compound & case & theory & remark & result \\
\hline
thermal ALD of CuAl2 on Al/Cu-terminated θ-CuAl2(101) from Cu(hfac)2, then Al(CH3)3, then H2 & doses: 10 Pa for 2 s then 100 Pa for 10 s then 100 Pa for 10 s, with 5 s purges, hfac: hexafluoroacetylacetonate & a mean-field microkinetic model on RPBE//rev-vdW-DF2 (worse than guessing on published processes) & this model missed its lab check; the precursor already loosens a ligand as it lands; the model has no sink for the precursor's carbon, so any that stays limits growth; saturation is unsure, as dense layers rebuild the surface; the cycles deposit an excess of the co-reactant's metal, with solid Al2O3 favoured; the co-reactant alone keeps depositing its own metal; not yet steady & net Al deposition per ALD cycle at 400 °C 28 atoms/nm²; net Cu deposition per ALD cycle at 400 °C 0.0062 atoms/nm² \\
thermal ALD of CoAl onto the (110) surface of CoAl, Al/Co-terminated, from Co(N,N,N′,N′-tetramethylethylenediamine)Cl$_2$, AlI$_3$ and H$_2$ in sequence & doses: 10 Pa for 2 s then 100 Pa for 10 s then 100 Pa for 10 s, with 5 s purges, tmeda: tetramethylethylenediamine & a mean-field microkinetic model on optB88-vdW//rev-vdW-DF2 (worse than guessing on published processes) & this model missed its lab check; the model has no sink for the precursor's carbon, so any that stays limits growth; no growth of CoAl, with solid AlN favoured; that may be false, as this functional puts deposition too far uphill & net Al deposition per ALD cycle at 100 °C 0.00 atoms/nm²; net Co deposition per ALD cycle at 100 °C 0.00 atoms/nm² \\
thermal ALD of RuAl on Al/Ru-terminated RuAl(110) from RuCp2, then AlH3(N(CH3)3) & doses: 10 Pa for 2 s then 100 Pa for 10 s, with 5 s purges & a mean-field microkinetic model on RPBE//rev-vdW-DF2 (worse than guessing on published processes) & this model missed its lab check; the model has no sink for the precursor's carbon, so any that stays limits growth; the cycles deposit an excess of the co-reactant's metal, with solid C favoured; the co-reactant alone keeps depositing its own metal & net Al deposition per ALD cycle at 300 °C 1.2e+07 atoms/nm²; net Ru deposition per ALD cycle at 300 °C 0.00 atoms/nm²; net Al deposition per ALD cycle at 400 °C 1.1e+07 atoms/nm²; net Ru deposition per ALD cycle at 400 °C 0.00 atoms/nm² \\
thermal ALD of NiAl on Al-terminated NiAl(100) from Ni(dmap)2, then AlI3, then H2 & doses: 10 Pa for 2 s then 100 Pa for 10 s then 100 Pa for 10 s, with 5 s purges, dmap: 1-dimethylamino-2-propoxide & a mean-field microkinetic model on optB88-vdW//rev-vdW-DF2 (worse than guessing on published processes) & this model missed its lab check; growth from the precursor alone may be false; the precursor already loosens a ligand as it lands; the model has no sink for the precursor's carbon, so any that stays limits growth; saturation is unsure, as dense layers rebuild the surface; unlimited, CVD-like growth from an endless supply of gas, off the film's composition; not yet steady & net Al deposition per ALD cycle at 300 °C 0.070 atoms/nm²; net Ni deposition per ALD cycle at 300 °C 35000 atoms/nm²; net Al deposition per ALD cycle at 400 °C 0.36 atoms/nm²; net Ni deposition per ALD cycle at 400 °C 28000 atoms/nm² \\
thermal ALD of CuAl on Al/Cu-terminated η2-CuAl(001) (axes b < c < a) from [Cu(Me-amd)]2, then Al(CH3)2Cl, then H2 & doses: 10 Pa for 2 s then 100 Pa for 10 s then 100 Pa for 10 s, with 5 s purges, Me-amd: N,N'-dimethylacetamidinate & a mean-field microkinetic model on rev-vdW-DF2 (worse than guessing on published processes) & this model missed its lab check; growth from the precursor alone may be false; the precursor already loosens a ligand as it lands; the model has no sink for the precursor's carbon, so any that stays limits growth; saturation is unsure, as dense layers rebuild the surface; unlimited, CVD-like growth from an endless supply of gas, off the film's composition, with solid C favoured; the amount may depend on the film's assumed reach & net Al deposition per ALD cycle at 400 °C 37 atoms/nm²; net Cu deposition per ALD cycle at 400 °C 84 atoms/nm² \\
thermal ALD of ZrAl3 on Al-terminated D023-ZrAl3(110) from Zr(N(CH3)2)4, then AlCl3, then H2 & doses: 10 Pa for 2 s then 100 Pa for 10 s then 100 Pa for 10 s, with 5 s purges & a mean-field microkinetic model on optB88-vdW//rev-vdW-DF2 (worse than guessing on published processes) & this model missed its lab check; growth from the precursor alone may be false; the model has no sink for the precursor's carbon, so any that stays limits growth; some by-products' volatility is assumed; saturation is unsure, as dense layers rebuild the surface; no growth of ZrAl3, with solid ZrC favoured; that may be false, as this functional puts deposition too far uphill & net Al deposition per ALD cycle at 200 °C -0.022 atoms/nm²; net Zr deposition per ALD cycle at 200 °C -0.0073 atoms/nm² \\
Ni$_2$Al$_3$ growth by thermal ALD from nickel acetylacetonate, Ni(acac)2, and then Al(CH$_3$)$_3$ on aluminum-terminated Ni$_2$Al$_3$(10$\bar{1}$1) & doses: 10 Pa for 2 s then 100 Pa for 10 s, with 5 s purges, acac: acetylacetonate & a mean-field microkinetic model on RPBE//rev-vdW-DF2 (worse than guessing on published processes) & this model missed its lab check; the precursor already loosens a ligand as it lands; the model has no sink for the precursor's carbon, so any that stays limits growth; the cycles deposit an excess of the co-reactant's metal, with solid C favoured; the co-reactant alone keeps depositing its own metal; not yet steady & net Al deposition per ALD cycle at 400 °C 5.2 atoms/nm²; net Ni deposition per ALD cycle at 400 °C 0.00 atoms/nm² \\
thermal ALD of IrAl on Al/Ir-terminated IrAl(110) from Ir(acac)3, then AlI3, then H2 & doses: 10 Pa for 2 s then 100 Pa for 10 s then 100 Pa for 10 s, with 5 s purges, acac: acetylacetonate & a mean-field microkinetic model on rev-vdW-DF2 (worse than guessing on published processes) & this model missed its lab check; the model has no sink for the precursor's carbon, so any that stays limits growth; no growth of IrAl; that may be false, as this functional puts deposition too far uphill & net Al deposition per ALD cycle at 200 °C 0.00 atoms/nm²; net Ir deposition per ALD cycle at 200 °C 0.00 atoms/nm² \\